Computed values

| Formula | Symmetry | Theory | Result |
|---|---|---|---|
| NiPtTe₃ | R3̄m | r²SCAN+rVV10 | ε_2 at 0.5 eV excluding the intraband (Drude) term 53; ε_2 at 0.75 eV excluding the intraband (Drude) term 57; ε_2 at 1 eV excluding the intraband (Drude) term 43; ε_2 at 1.25 eV excluding the intraband (Drude) term 31; ε_2 at 1.5 eV excluding the intraband (Drude) term 26; ε_2 at 2 eV excluding the intraband (Drude) term 21 |
| Zr₂TiInO | P4/mmm | DFT-r2SCAN | ε_2 at 0.5 eV excluding the intraband (Drude) term 57; ε_2 at 0.75 eV excluding the intraband (Drude) term 43; ε_2 at 1 eV excluding the intraband (Drude) term 36; ε_2 at 1.25 eV excluding the intraband (Drude) term 26; ε_2 at 1.5 eV excluding the intraband (Drude) term 24; ε_2 at 2 eV excluding the intraband (Drude) term 25 |
| Sr2CuSi3 | Fmmm | DFT-r2SCAN | ε_2 at 0.5 eV excluding the intraband (Drude) term 12; ε_2 at 0.75 eV excluding the intraband (Drude) term 16; ε_2 at 1 eV excluding the intraband (Drude) term 17; ε_2 at 1.25 eV excluding the intraband (Drude) term 8.6; ε_2 at 1.5 eV excluding the intraband (Drude) term 9.4; ε_2 at 2 eV excluding the intraband (Drude) term 11 |
| Cu2HgGeTe2Se2 | Fmm2 | r²SCAN+rVV10 | ε_2 at 0.5 eV excluding the intraband (Drude) term 5.4; ε_2 at 0.75 eV excluding the intraband (Drude) term 5.7; ε_2 at 1 eV excluding the intraband (Drude) term 7.3; ε_2 at 1.25 eV excluding the intraband (Drude) term 8.6; ε_2 at 1.5 eV excluding the intraband (Drude) term 11; ε_2 at 2 eV excluding the intraband (Drude) term 7.4 |
| HfPdCu₄ | F4̄3m | DFT-r2SCAN | ε_2 at 0.5 eV excluding the intraband (Drude) term 106; ε_2 at 0.75 eV excluding the intraband (Drude) term 63; ε_2 at 1 eV excluding the intraband (Drude) term 38; ε_2 at 1.25 eV excluding the intraband (Drude) term 14; ε_2 at 1.5 eV excluding the intraband (Drude) term 8.3; ε_2 at 2 eV excluding the intraband (Drude) term 28 |
| Hf₃Bi | Cmcm | DFT-r2SCAN | ε_2 at 0.5 eV excluding the intraband (Drude) term 51; ε_2 at 0.75 eV excluding the intraband (Drude) term 37; ε_2 at 1 eV excluding the intraband (Drude) term 32; ε_2 at 1.25 eV excluding the intraband (Drude) term 27; ε_2 at 1.5 eV excluding the intraband (Drude) term 24; ε_2 at 2 eV excluding the intraband (Drude) term 22 |
| ScNi₂B₂ | C2/c | DFT-r2SCAN | ε_2 at 3 eV excluding the intraband (Drude) term 13; ε_2 at 5 eV excluding the intraband (Drude) term 7.5 |
| IrPt2Zn3 | Cmmm | DFT-r2SCAN | ε_2 at 0.5 eV excluding the intraband (Drude) term 22; ε_2 at 0.75 eV excluding the intraband (Drude) term 23; ε_2 at 1 eV excluding the intraband (Drude) term 30; ε_2 at 1.25 eV excluding the intraband (Drude) term 30; ε_2 at 1.5 eV excluding the intraband (Drude) term 26; ε_2 at 2 eV excluding the intraband (Drude) term 19 |